Si vacancy with added 2 H near the interface of SiO2 on Si(001) (model 3), 3.4 angstroms inside the silicon from interface 1 by HSE (remark: one site in one model; this method missed its lab check) -> 0/-1 CTL with respect to the VBM of Si 0.98 eV